Formula; Symmetry; Case; Theory; δ(Ru) relative to metallic Ru [mm/s]; Mössbauer quadrupole coupling of ruthenium [mm/s]; Principal EFG component Vzz at the Ru site [×10²¹ V/m²]; Asymmetry parameter of the electric field gradient at Ru
FeTiRuO₆; P3̄1c, #163; 99Ru nuclear gamma resonance (NGR) spectrum; r2SCAN; 0.03; 0.07; 0.86; 0.00
MoRu₃; P6₃/mmc, #194; 99Ru nuclear gamma resonance (NGR) spectrum; r2SCAN; 0.06; -0.15; -1.89; 0.27
Mg4RuPtGe2; P-6m2; 99Ru Mössbauer spectrum; r2SCAN; -0.33; -0.63; -8.15; 0.00
ZrTaMnRu; P4mm, #99; 99Ru nuclear gamma resonance (NGR) spectrum; r2SCAN; 0.00; 0.00; -0.012; 0.00
Ca₂RuCu₃Ga₄; P4̄m2, #115; 99Ru nuclear gamma resonance (NGR) spectrum; r2SCAN; -0.40; 0.00; -0.008; 0.00
Ca6RuGa2; P-62m; 99Ru Mössbauer spectrum; r2SCAN; 0.01; -0.02; -0.28; 0.00
TbRuGe; Pnma, #62; 99Ru nuclear gamma resonance (NGR) spectrum; r2SCAN; -0.37; 0.55; 7.06; 0.16
Ni₂Ru; C2/m, #12; 99Ru nuclear gamma resonance (NGR) spectrum; r2SCAN; 0.06; -0.11; -1.37; 0.92
NaCoRuCl₆; C2, #5; 99Ru nuclear gamma resonance (NGR) spectrum; r2SCAN; -0.66; -1.62; -20.9; 0.03
LaRuGa₂; P2₁/m, #11; 99Ru nuclear gamma resonance (NGR) spectrum; r2SCAN; -0.34; 1.08; 13.9; 0.25
MgRuGa₂; P2₁/c, #14; 99Ru nuclear gamma resonance (NGR) spectrum; r2SCAN; -0.37; -0.41; -5.29; 0.08
Ta4Nb5Ru; P4/mmm; 99Ru Mössbauer spectrum; r2SCAN; -0.03; -0.57; -7.34; 0.00